Calculated properties

r2SCAN+rVV10 gives Ga3RhO6 [R3] a formation energy from the elements of -1.82 eV per atom. r2SCAN predicts that Tc2MnN3 [P4/mmm] has a bulk modulus K of 288 GPa. r2SCAN gives Sr2InF7 [Aem2] a magnetic moment per atom of 0.00 μB/atom. r2SCAN+D4 gives C2NS2Cl3 [P-1] a crystal density of 2.08 g/cm³ and a formation energy ΔEcp relative to the most competing phases of 185 meV atom⁻¹.